Simulation summary

Within HSE06, barium fluorozirconate (space group Cmme, orthorhombic) is found to have a theoretical E_gap of 8.83 eV. Within r²SCAN, RaPdBr₆ (space group R3̄m, rhombohedral) (at the lattice parameters of RaPdCl₆) is found to have an average nearest-neighbour interatomic distance of 2.560 Å and an avg. 1NN shell distance (Br site) of 2.450 Å. Within r²SCAN, NaRbO₂ (space group Imm2, orthorhombic) is found to have a formation energy per atom of -1.12 eV per atom. Within GGA-PBEsol, VRh (space group Pmma) (on the lattice of CrRh) is found to have an average nearest-neighbour interatomic distance of 2.526 Å and a mean distance between the vanadium site and the 12 closest atoms of 2.596 Å. Within r2SCAN+SOC, Ta₂GaC (space group R3m, rhombohedral) is found to have a theoretical E_gap of 0.00 eV. Within TASK, B₂NP (space group Pmc2₁, orthorhombic) (biaxial ε_∥ = +1.2%, (001) plane) is found to have a theoretical E_gap of 1.31 eV. powellite (calcium molybdenum oxide) (ε_[001] = -1%, uniaxial) was studied in GGA-PBEsol, where its E_strained − E_unstrained equals 0.421 meV/atom and its uniaxial stress σ (positive in tension) equals -1.065 GPa. Within GGA-PBEsol, Er2BiS2 (space group I4/mmm) (remark: doubtful) is found to have a lattice constant a of 4.559 Å and a c of 12.66 Å. Within PET-OMat-S (machine-learned potential), Mn₂InGe (space group P4/mmm, tetragonal) is found to have an elastic stiffness constant C44 of 32.34 GPa, a polycrystalline Poisson's ratio ν (Hill average) of 0.392, a longitudinal sound speed in the polycrystalline material of 3.566 km s⁻¹, a polycrystalline transverse sound velocity of 1.505 km s⁻¹ and an elastic-constant Debye temperature T_D of 204.4 K. Within RPA@r2SCAN, Pt2Mo-type VNi₂ is found to have a formation energy per atom of -0.23 eV per atom. Within GGA-PBEsol, La₂SbTe (space group P4/mmm, tetragonal) is found to have a lowest zone-centre optic mode frequency (negative when imaginary) of 54.94 cm⁻¹, a phonon contribution to the basal-plane electrical resistivity at 300 K of 22.73 μΩ-cm, a ρ_c (phonon-limited, 300 K) of 21.39 μΩ-cm, an EPC constant λ of 0.224 and a 300 K electron mean free path of 10.24 nm. RbSnH (space group P21/m) was studied in GGA-PBEsol, where its atomic volume equals 29.2 Å³ per atom.